DFT results

Calculations on VCu5 in Cmmm with GGA-PBEsol yield a D(E) averaged from about 0.2 eV below to about 0.2 eV above EF of 0.714 states/eV per atom, a DOS spin polarization near EF of 26.03 % and a highest spin moment of any atom of 1.573 Bohr magnetons.